{"compound": "In₅GaAl₂P₆Sb₂", "space_group": "Fmm2, orthorhombic", "method": "DFT (PBEsol)", "Ga₃AlP₃Sb–In₃AlP₃Sb mixing energy (Pmm2 endmembers as reference) [meV atom⁻¹]": 2.455}